| compound | symmetry | system | functional | calculated band gap [eV] |
|---|---|---|---|---|
| Ga2Se2S | Cm | -4.5% biaxial strain in the (100) plane | HSE06+D3(BJ) | 1.7 |